Li2Sn5 (space group P4/mbm), r2SCAN-optimized geometry by GGA-PBEsol → product ρλ of resistivity and mean free path (constant mean free path, along a) 9.89 ×10⁻¹⁶ Ω m², product ρλ of resistivity and mean free path (constant mean free path, along c) 9.42 ×10⁻¹⁶ Ω m², product ρλ of resistivity and mean free path (constant mean free path, from the conductivity's mean over directions) 9.73 ×10⁻¹⁶ Ω m²
Lu2Ni2Al (space group Immm) by LAK (remark: not checked against measurements) → product ρλ of resistivity and mean free path (constant mean free path, along a) 9.12 ×10⁻¹⁶ Ω m², product ρλ of resistivity and mean free path (constant mean free path, along b) 29.5 ×10⁻¹⁶ Ω m², product ρλ of resistivity and mean free path (constant mean free path, along c) 13.0 ×10⁻¹⁶ Ω m², product ρλ of resistivity and mean free path (constant mean free path, averaged over directions) 13.6 ×10⁻¹⁶ Ω m²